Calculations on the adsorbed product of the step Hf-N-H* + SiH2Cl2 → Hf-N-SiH2Cl* + HCl (earlier: HfCl4 binds at N-H and loses Cl as HCl, then NH3 replaces the grafted group's Cl with NH2, releasing HCl (three times)) on (0001) face of beta-Si3N4 bearing 6.0 NH2 and 6.0 NH species per square nanometre (surface coverage 0.67 nm⁻²) with r2SCAN on r2SCAN+rVV10 geometries (remark: the product may have lower forms) yield an adsorption-induced vacuum level shift ΔE_vac (relative to the surface without adsorbate) of 1.48 eV.

Calculations on lanthanum replacing hafnium paired with a vacancy of oxygen at the 180-degree domain wall on (100) in polar orthorhombic (Pca21) Hf0.5Zr0.5O2 (tetragonal displacement pattern reversed, zero shift between polar layers, layered cation ordering alternating along the c axis, defect pair with q = +1 at (0, 0, 0) and (0.25, -0.25, -0.25) in nonpolar parent coordinates, O site of coordination number 3, areal pair density 1/(51 Å²) on the wall) with PBEsol on r2SCAN+rVV10 geometries (remark: not checked against measurements; the defect partly reverses its neighbours; the defect changes its form as the wall passes; a layer can be half reversed, so the wall's places are only nominal; the wall doesn't stay at some places; the wall slides freely from some places; uncorrected for its images' field, which can attract the wall) yield a defect–domain-wall binding energy (positive = attractive) of 0.798 eV.

With ωB97X-D3(BJ), we obtain for the gas-phase ligand exchange AlCl3 + AlI3 → AlCl2I + AlClI2 an Al–Cl bond distance (reacting bond, first reactant) of 2.07 Å, a BO_Mayer(Al–Cl) of the reacting bond in reactant 1 of 1.27, an atomic charge of Al in the first reactant from Hirshfeld population analysis of 0.54 e, an Al–I interatomic distance for the bond undergoing reaction in the second reactant of 2.43 Å, a Mayer bond index for the Al-I bond that reacts in the second reactant of 1.29 and a Hirshfeld atomic charge q(Al) in the second reactant of 0.35 e.

Calculations on SiCl4(ad) → SiCl3(ad) + Cl(ad) on Ni/Si-terminated NiSi(111) precovered with 2.6 × 10¹⁴ Si atoms/cm² (1.16 nm² of surface per periodic cell) with RPBE//rev-vdW-DF2 (remark: the reactant is unbound in this method, so this means little) yield an activation energy (E_a) relative to the adsorbed reactant state of 0.87 eV.

Calculations on the reaction Ta-O + NH3 → Ta-NH2 + H-O of one molecule with one Ta-O bond in Ta2O5 (amorphous) (for one 1.92 Å Ta–O bond selected for low product energy, attacked Ta coordinated by 5 O, leaving O by 2 Ta, Ta–O–Ta angle 153°) with rev-vdW-DF2 on r2SCAN+rVV10 geometries (remark: the same calculation in r2SCAN+rVV10 missed its lab check on reaction energies; a learned potential made the glass; other bonds change too; the search is unsure in glasses with a metal; the attacked bond doesn't fully break) yield a ΔE_r with respect to the isolated gas molecule and the empty glass host (exothermic if < 0) of -0.39 eV.

With HSE06 + Boltzmann transport with a constant mean free path, we obtain for Ni2LaAsN [Cmcm] (r2SCAN cell and atomic positions, with b > c > a) (remark: not checked against measurements) an orbital MR (B ⊥ I, Bλ = 100 T nm, three-axis average) of 1.2 %, an orbital MR (B ⊥ I, Bλ = 1000 T nm, three-axis average) of 30 %, a longitudinal orbital magnetoresistance Δρ/ρ at Bℓ = 100 T nm, averaged over three axes of 0.34 % and a longitudinal orbital magnetoresistance Δρ/ρ at Bℓ = 1000 T nm, averaged over three axes of 7.9 %.

Calculations on polar orthorhombic (Pca21) Hf0.5Zr0.5O2 with Ca on 3.12% of the cation sites and compensating vacancies on 1.56% of the O sites ((001) film at +3% biaxial strain, one quasi-random Zr16Hf15CaO63 cell, single domain, axis 1 the long one and 3 along the polarization as counted from fluorite) with r2SCAN+rVV10 (remark: not checked against measurements) yield a C44 of 77 GPa, a C55 of 47 GPa and a C66 of 84 GPa.

Calculations on an O atom (bonded to 4 In; 3.21 Å from the defect) at an O vacancy (charge 0; the missing O was bonded to 3 In; nearest metals In at 1.7 Å, In at 1.8 Å, In at 2.8 Å, In at 3.3 Å and In at 3.7 Å) in non-crystalline In-Zn oxide of metal composition In:Zn = 2:1 with LAK on r2SCAN geometries (remark: such values missed their lab check; a learned potential made the glass; the sign means little, as η is near 1) yield an oxygen-17 quadrupolar coupling C_Q of 1.87 MHz.

With PBEsol ΔSCF on r2SCAN geometries, we obtain for an O atom (bonded to 3 Hf at 2.06 to 2.15 Å; 4.6 Å into the monoclinic HfO2(010) from the electrode's outer plane) in a stack of m-HfO2(010) between two W(110) contacts (5.6 extra O/nm²) (remark: atoms' shifts narrowly missed their lab check; one small model of the interface; the shift's zero is unsure by a few tenths of an eV) an O 1s core-level shift with respect to the mean binding energy 3–5.5 Å from the metal in m-HfO2(010) of -0.26 eV, an O 1s core-level shift in the initial-state approximation, relative to the average for atoms 3 to 5.5 Å from the metal in monoclinic HfO2(010) of -0.26 eV and a final-state relaxation contribution to the O 1s XPS chemical shift from the average peak position 3 to 5.5 Å away from the metal in monoclinic HfO2(010) of 0.00 eV.

With rev-vdW-DF2, we obtain for SiC adsorbed on Si-terminated NbSi2(10-12) a Bader charge on the adsorbate (net) of -1.77 e, a ΔΦ_ads at an area of 1.53 nm² per adsorbate of -0.06 eV and a maximum harmonic vibrational wavenumber of the adsorbate of 761 1/cm.

Calculations on the gas-phase reaction W(NtBu)2(OMe)2 → W(NtBu)2(OMe) + OMe with PBE0-D3(BJ) (remark: not checked against measurements) yield a bond dissociation enthalpy, ΔH_298 of 404.7 kJ/mol and a reaction entropy change at 298 K, 1 bar of 188 J/(mol K).

Calculations on the reaction Si2H5* → SiH* + SiH4(g) (elimination from an adsorbed fragment; the group's SiH3 leaves with one of its own H atoms) at the two atoms of one dimer (Ge-Si2H5 and Ge-H) on Si(001)-(2×1):H surface, apart from the reacting sites (cell cross-section 2.36 nm² parallel to the surface) with transition-state theory on r2SCAN+rVV10 (remark: not checked against measurements; the products lie above the transition state) yield a log10 of the rate coefficient in s⁻¹ for crossing the barrier from the path's starting point at 400 °C of -0.4, a log10 of the rate coefficient in s⁻¹ for crossing the barrier from the path's starting point at 600 °C of 2.9, a log10 of the rate coefficient in s⁻¹ for crossing the barrier from the path's starting point at 800 °C of 4.9 and a log10 of the rate coefficient in s⁻¹ for crossing the barrier from the path's starting point at 1000 °C of 6.3.

Calculations on [GeF4(H2O)2] in water (singlet octahedral complex) with ωB97M-V/SMD//B3LYP-D4 with no outer waters yield a lowest Wiberg index of any germanium–fluorine bond of 0.56, a highest germanium–fluorine Wiberg bond order of 0.58 and a WBI(Ge–OH₂) of 0.38.

Calculations on an O atom (bonded to 1 In, 1 Ga and 2 Zn; 3.91 Å from the defect) at interstitial H (charge +1; as a hydroxyl; nearest metals Zn at 2.2 Å, Zn at 2.4 Å, Zn at 2.7 Å, In at 2.7 Å and In at 2.9 Å) in amorphous InGaZnO4 with HSE06 on r2SCAN geometries (remark: such values missed their lab check; a learned potential made the glass) yield an oxygen-17 quadrupolar coupling C_Q of -1.36 MHz.

With ωB97M-V//ωB97X-D3(BJ), we obtain for the gas-phase dissociation ZnEt2(SMe2)⁺ → ZnEt(SMe2) + C2H5⁺ (remark: not checked against measurements) a D(0 K) of 3.66 eV.

Calculations on solid Ca(C2H12B2N)2(dme) (C2H12B2N has SMILES [BH3-][N+]([BH3-])(C)C) (molecular crystal, space group P-1, Z = 4 in the primitive cell) with rev-vdW-DF2 yield an average calcium–oxygen bond length of 2.399 Å, an average calcium–boron bond length of 2.762 Å, a minimum intermolecular B–H distance of 2.69 Å, a shortest intermolecular d(H···H) of 2.11 Å and a minimum intermolecular O–H distance of 2.47 Å.

Calculations on the gas-phase reaction SiCl3(CH2CH2CH3) + Si(NH2)4 → Si(NH2)3(NHSiCl2(CH2CH2CH3)) + HCl (second reactant: a molecular model of an amino group; surface modeled: silicon nitride) with r2SCAN-D4//ωB97X-D3(BJ) (remark: not checked against measurements) yield an enthalpy of the singlet transition state for step 1 of 2 relative to the separated reactants at 298 K of 23.4 kJ/mol.

Calculations on an O atom (bonded to 1 In, 1 Ga and 1 Zn; to 1 In, 1 Ga and 2 Zn without the defect; 1.51 Å from the defect) at interstitial H (charge +1; as a hydroxyl; nearest metals Zn at 2.3 Å, In at 2.4 Å, Ga at 2.5 Å, Zn at 2.7 Å and In at 3.0 Å) in In-Ga-Zn oxide (amorphous, 4:2:3 metal atomic ratio) with DFT-r2SCAN (remark: not checked against measurements; a learned potential made the glass; includes a lasting rearrangement of the glass; without the cell's charged background, about 0.2 eV higher per unit of positive charge; with the core hole its sign may differ) yield an O 1s BE shift (initial state only) vs. mean O BE of the defect-free film of -0.43 eV and an initial-state ΔBE(O 1s) vs. the same atom without the defect of -0.32 eV.

Calculations on the gas-phase reaction CF3CHCHC(CF3)O → CF2CCHC(CF3)O + HF with transition-state theory on ωB97M-V//PBE0-D3(BJ) with Lindemann falloff (remark: this method missed its lab check on main-group rates) yield a log10 k (s⁻¹) at 300 °C in 100 Pa N2 of -15.3.

Calculations on the model's 26 N atoms bonded to five Ta in the electrode in a stack of metal-insulator-metal stack (amorphous Al2O3, TaN(001) electrodes, O excess of 4.8 atoms/nm²) with PBEsol on r2SCAN geometries (remark: atoms' shifts narrowly missed their lab check; one small model of the interface; the stack has a lower, rebuilt form) yield an avg. N 1s ΔBE (initial state, vs. electrode-interior avg.) of -0.54 eV, a lowest N 1s binding energy shift without final-state screening, with zero at the mean line in the electrode interior of -0.80 eV and a highest N 1s binding energy shift in the initial-state approximation, relative to the average binding energy in the electrode interior of -0.17 eV.

Calculations on the etch step *AlF + *N + HF(g) + H2O(g) → *AlF-F + *N-H + H2O(g) (HF splitting its H-F bond over AlF and N, with H2O as the proton's relay) on AlN(0001), with three F for every four top Al atoms (initial N–Al bond lengths of 1.91, 1.93, 1.94 and 1.95 Å for one N at the site, 1.00 nm² cell) with r2SCAN+rVV10 (remark: other bonds change too; the polar slab has an unscreened field; the saddle covers only a later part of the step) yield a Al-F distance at the transition state (a bond that the reaction forms) of 1.91 Å, a O-H distance at the transition state (a bond that the reaction forms) of 1.60 Å, a N-H distance at the transition state (a bond that the reaction forms) of 1.50 Å, a fluorine–hydrogen separation in the transition state for the bond that breaks of 0.98 Å, an oxygen–hydrogen separation in the transition state for the bond that breaks of 1.08 Å and a lower bound on the magnitude of the TS imaginary frequency of 355 1/cm.

Calculations on a cluster of 6 Pd atoms on the bare (0001) surface of α-Al2O3 (lowest-energy structure found, unreacted with the surface) with HSE06+D3(BJ)//r2SCAN+rVV10 (remark: the same calculation in r2SCAN+rVV10 missed its lab check; the flat form isn't level) yield an energy gain per atom on clustering of isolated adatoms (positive if clustering is favorable) of 0.81 eV, an average binding energy per atom of the supported cluster, free-atom reference (positive = bound) of 2.36 eV and a fragmentation energy into adsorbed clusters of 4 and 2 atoms of 1.87 eV.

With scalar-relativistic PBE0, we obtain for the Sr–Cd pair (neutral atoms, isolated) (lowest electronic state found, relative to the separated-atom limit) (remark: not checked against measurements) a potential energy of interaction with the atoms 2.2 Å apart of 4.003 eV, a potential energy of interaction with the atoms 2.4 Å apart of 2.448 eV, a potential energy of interaction with the atoms 2.6 Å apart of 1.469 eV, a potential energy of interaction with the atoms 2.8 Å apart of 0.785 eV, a potential energy of interaction with the atoms 3 Å apart of 0.373 eV and a potential energy of interaction with the atoms 3.25 Å apart of 0.090 eV.

Calculations on the dissociation of BiF3 into BiF2 and F in the gas phase with CCSD(T)//ωB97X-D3(BJ) (remark: not checked against measurements) yield a 0 K bond dissociation energy of 4.47 eV.